Calculated properties

When C diffusion along the Σ3(112)[1-10] symmetric tilt GB in fcc Ir is calculated with r²SCAN (remark: this method missed its lab check), the segregation energy relative to the most stable site in bulk Ir (negative = favourable) is -1.06 eV.